optB86b-vdW gives Ba1 Hf4 O12 Sr3 [Amm2] (remark: doubtful) a hole mass (harmonic mean over directions) of 1.955 m_e. LAK gives cubic AlN [F4̄3m] (remark: doubtful) a hole mass (harmonic mean over directions) of 0.711 m_e. HSE06+D3(BJ) gives C₃H₆N₈O₆ [P1̄] (at 2 gigapascals) (remark: doubtful) a hole mass (harmonic mean over directions) of 4.030 m_e. rev-vdW-DF2 predicts that As2 O3 [P2₁/m] (remark: doubtful) has a hole mass (harmonic mean over directions) of 2.763 m_e. DFT-r2SCAN gives K2Pt4SeS5 [Cm] (on the lattice of Rb2Pt4SeS5) (remark: doubtful: two programs disagree under PBEsol) a hole mass (harmonic mean over directions) of 1.287 m_e. DFT-r2SCAN gives O6 Sb2 Se1 [Ccce] a hole mass (harmonic mean over directions) of 1.335 m_e and a median energy of the optical transitions of 6.215 eV. MGGAC predicts that Cu3 Sc3 Se8 Si1 [P4̄] (remark: doubtful) has a hole mass (harmonic mean over directions) of 4.800 m_e. DFT-PBEsol gives double perovskite LiLa₂TaO₆ (at 12 gigapascals) (remark: doubtful) a hole mass (harmonic mean over directions) of 1.287 m_e. r²SCAN+D3(BJ) predicts that ZnAl2Se4 [R-3m] (+3% biaxial strain in the (0001) plane, other dimensions held) has a hole mass (harmonic mean over directions) of 0.772 m_e, an energy relative to the unstrained cell of 17.31 meV/atom and a mean in-plane stress, positive in tension of 3.812 GPa. r²SCAN+D3(BJ) gives C₄H₅N₃O₂ [P1] (-1% strain applied along the [010] axis) a hole mass (harmonic mean over directions) of 1.702 m_e, an energy relative to the unstrained cell of 0.109 meV/atom and a uniaxial stress, positive in tension of -0.394 GPa. DFT-r2SCAN gives Cs2ZnSi [Cmcm] (-3% biaxial strain in the (001) plane) a hole mass (harmonic mean over directions) of 0.520 m_e, an energy relative to the unstrained cell of 6.333 meV/atom and a mean in-plane stress, positive in tension of -0.946 GPa. mBEEF gives RbAsS3 [Immm] (on the lattice of CsAsS3) a hole mass (harmonic mean over directions) of 1.592 m_e. TPSS predicts that Cu1 Hf1 Li1 S4 Zn1 [P222] (-1% strain applied along the [010] axis) has a hole mass (harmonic mean over directions) of 1.472 m_e. TASK predicts that Ca3 N3 Si1 [R3̄] has a hole mass (harmonic mean over directions) of 1.115 m_e. HSE06+D3 gives C2H4N2S2 [P21/c] (remark: doubtful) a hole mass (harmonic mean over directions) of 1.766 m_e. DFT-PBEsol gives Li2 Nb1 O6 Ta1 [Imm2] a hole mass (harmonic mean over directions) of 1.646 m_e.